Simulation summary

W2MoSi6 (C222)
functional: PBE
lowest ω_opt(Γ) (< 0 if imaginary): 152.7 cm-1

Sc2GaAlO6 (Cm), pressure: 5 GPa
functional: PET-OMat-S (machine-learned potential)
V/N: 11 Å3/atom

α-gallium, +3.6% (100) biaxial strain
functional: PBEsol
calculated VBM–CBM gap: 0.0 eV
lab value: unstrained Ga (Cmce): band gap = 0 eV (a metal, no gap)

Na4HgTl3 (P-4m2)
functional: PET-OMAD-S (machine-learned potential)
remark: without LO-TO splitting
highest optical phonon frequency at Γ: 176 cm-1

InBTeF4 (F-43m)
functional: PBE
remark: doubtful: it includes the strain energy of another functional's geometry
formation enthalpy: -1.9 eV atom⁻¹

Hf6AlC7 (R-3m)
functional: SevenNet-0 (machine-learned potential)
bulk modulus B0: 243 GPa

Ga2Al3Sb5 (C2)
functional: PBEsol
mass density: 4.760 g/cm^3
mean NN distance: 2.653 angstrom
unit-cell parameter a: 13.73 angstrom
lattice parameter b: 6.139 angstrom
cell parameter along the c axis: 9.707 angstrom
∠(a, c) of the conventional cell: 135.0 degrees

Ge2SSe (Pmn21), -1.5% biaxial strain in the (010) plane
functional: rev-vdW-DF2
me*: 0.24 m_0